First-principles data

Crystal; Space group; lab value; Theory; net magnetic moment μ [Bohr magnetons per atom]
monoclinic Sc2Se2S; C2/m; -; r2SCAN meta-GGA; 0.00
B2 FeRh; Pm-3m; "saturation moment per atom = 1.85 μB (CsCl-type, polycrystal, 52.0 at.% Rh; high-temperature ferromagnetic phase, extrapolated to 0 K, magnetization)"; r2SCAN meta-GGA; 2.20